Calculated properties

We ran r2SCAN, with independent particles on LiCuFeSnS4 in Pm and found that its film extinction coefficient at 193 nm is 1.69 and its film n at 193 nm is 2.33.
We ran r2SCAN with the gap of HSE06, with independent particles on Ge4O3S5 in P2 and found that its film extinction coefficient at 193 nm is 1.01 and its film n at 193 nm is 2.40.
When the copper titanium tantalum oxide Cu3Ti2Ta2O12 in #201 is calculated with r2SCAN+U with the gap of HSE06, with independent particles, the film extinction coefficient at 193 nm is 1.16 and the film n at 193 nm is 2.19.
When L12 HfPt3 in #221 is calculated with r2SCAN, with independent particles, the film extinction coefficient at 193 nm is 2.13 and the film n at 193 nm is 1.49.
We ran r2SCAN+rVV10 with the gap of HSE06, with independent particles on Ba2OS in #59 and found that its film extinction coefficient at 193 nm is 0.99 and its film n at 193 nm is 2.44.
We ran r2SCAN, with independent particles on the lanthanum scandium oxide La2Sc2O5 in #74 and found that its film extinction coefficient at 193 nm is 1.18, its film n at 193 nm is 2.38 and its thickness for OD 3 at 193 nm is 88 nm.
When the barium rhenium silicide BaRe4Si4 in #87 is calculated with r2SCAN, with independent particles, the film extinction coefficient at 193 nm is 2.12, the film n at 193 nm is 1.86 and the thickness for OD 3 at 193 nm is 50 nm.
We ran r2SCAN+D4 with the gap of HSE06, with independent particles on Th2PN2H in #63 and found that its film extinction coefficient at 193 nm is 1.91 and its film n at 193 nm is 2.02.
We ran r2SCAN, with independent particles on Ti2ReB2 in P4/mbm and found that its film extinction coefficient at 193 nm is 2.26, its film n at 193 nm is 1.89 and its thickness for OD 3 at 193 nm is 47 nm.
We ran r2SCAN, with independent particles on MnRuAl3 in P3m1 and found that its film extinction coefficient at 193 nm is 2.33, its film n at 193 nm is 1.78 and its thickness for OD 3 at 193 nm is 46 nm.
We ran r2SCAN, with independent particles on MnNi4Be3 intermetallic in #123 and found that its film extinction coefficient at 193 nm is 1.76, its film n at 193 nm is 1.28 and its thickness for OD 3 at 193 nm is 63 nm.
When K2Pt3HfS6 in R-3m is calculated with r2SCAN with the gap of HSE06, with independent particles, the film extinction coefficient at 193 nm is 1.58 and the film n at 193 nm is 2.32.
We ran r2SCAN, with independent particles on the cobalt ruthenium nitride CoRuN2 in #122 and found that its film extinction coefficient at 193 nm is 1.66 and its film n at 193 nm is 1.26.
When the strontium erbium nickel hydride SrErNiH5 in #11 is calculated with r2SCAN with the gap of HSE06, with independent particles, the film extinction coefficient at 193 nm is 1.17 and the film n at 193 nm is 2.25.
When the cobalt ruthenium boride CoRuB2 in #31 is calculated with r2SCAN, with independent particles, the film extinction coefficient at 193 nm is 2.01 and the film n at 193 nm is 1.96.
We ran r2SCAN with the gap of HSE06, with independent particles on the lutetium bismuth chloride LuBiCl6 in #5 and found that its film extinction coefficient at 193 nm is 1.11 and its film n at 193 nm is 2.16.